compound & symmetry & case & method & result \\
\hline
A15 Ta$_3$Au & - & Mn$_\text{Au}$ center, 1 of 8 replaced & r2SCAN+rVV10 & density of states within about 0.4 eV of the Fermi level 0.974 states/eV per atom \\
trigonal MgScGa & #157 & - & HSE12s & density of states within about 0.4 eV of the Fermi level 0.258 states/eV per atom \\
tetragonal RuRhPt$_2$Al$_4$ & #99 & Mn$_\text{Ru}$ center, 1 of 4 replaced & HSEsol & density of states within about 0.4 eV of the Fermi level 0.236 states/eV per atom; spin polarisation near the Fermi level 0.15 %; net spin moment of the cell 3.245 μB; largest spin moment on one atom 3.888 μB \\
Nb3Si2 & P4/mbm & Li substituting for Si, 12.5% Li & r2SCAN & density of states within about 0.4 eV of the Fermi level 0.449 states/eV per atom \\
monoclinic Zr$_2$Ta$_2$MoC$_5$ & #12 & neutral V$_\text{Zr}$ center, 30-atom host supercell & r2SCAN & density of states within about 0.4 eV of the Fermi level 0.261 states/eV per atom \\
orthorhombic RuCo$_3$Cu$_2$ & #38 & neutral V$_\text{Cu}$ center (next to 6 Co and 6 Cu), 36-atom host supercell & r2SCAN & density of states within about 0.4 eV of the Fermi level 0.864 states/eV per atom; spin polarisation near the Fermi level -42.52 %; net spin moment of the cell 37.07 μB; largest spin moment on one atom 2.013 μB \\
orthorhombic MoTlO$_4$ & #65 & - & r2SCAN & density of states within about 0.4 eV of the Fermi level 0.091 states/eV per atom; spin polarisation near the Fermi level 87.71 %; largest spin moment on one atom 0.883 μB \\
TiFeAs & P-62m & - & rSCAN & density of states within about 0.4 eV of the Fermi level 0.745 states/eV per atom \\
4Hb-TaS2 & P63/mmc & Sn substituting for Ta (site 2 of 2), 1 in 12 & optB88-vdW & density of states within about 0.4 eV of the Fermi level 0.520 states/eV per atom \\
Y2Pd5Si2 & P4/mmm & neutral Si vacancy, 36-atom cell & HSE06 & density of states within about 0.4 eV of the Fermi level 0.284 states/eV per atom \\
trigonal Nb$_4$V$_2$CN$_5$ & #156 & neutral O$_\text{i}$ center, 48-atom host supercell & r2SCAN+D3(BJ)-ATM & density of states within about 0.4 eV of the Fermi level 0.312 states/eV per atom \\
hexagonal Y$_8$Te & #189 & - & LDA & density of states within about 0.4 eV of the Fermi level 1.324 states/eV per atom \\
orthorhombic Y$_7$Co$_2$Te$_2$ & #44 & P$_\text{Te}$ center (8-fold site), 1 of 6 replaced & LDA & density of states within about 0.4 eV of the Fermi level 0.948 states/eV per atom \\
cubic rhodium metal (Rh) & #225 & Sc$_\text{Rh}$ center, 1 of 27 replaced & PBEsol & density of states within about 0.4 eV of the Fermi level 1.311 states/eV per atom \\
Ca2Ag4ZnGa3 & P-4m2 & neutral Ca vacancy, 30-atom cell & PBEsol & density of states within about 0.4 eV of the Fermi level 0.459 states/eV per atom \\
orthorhombic Sr$_3$Pd$_4$Sb$_4$ & #71 & neutral Pd$_\text{i}$ center, 33-atom host supercell & PBEsol & density of states within about 0.4 eV of the Fermi level 0.439 states/eV per atom \\